The reaction [C2H3O2]* + RuCp2 → C5H5* + [C2H3O2]Ru(C5H5) (RuCp2 = bis(cyclopentadienyl)ruthenium) at a full inhibitor layer of acetic acid (bound by AcOH + OH* → C2H3O2* + H2O; 0.7 per nm²) on methylated amorphous SiO$_{2}$ with 2.8 Si-CH$_{3}$/nm² and 1.4 OH/nm² (model of SiOCH) (1.45 nm² of surface per supercell) was studied in ωB97M-V//r²SCAN+rVV10 (remark: not checked against measurements; a higher saddle may lie on the way; from a constrained structure, not a true saddle; one patch of a glass that a learned potential made; the slab may have a lower form), where its TS energy relative to separated reactants equals 3.15 eV and its E$_{a}$ from the adsorbed state equals 3.79 eV.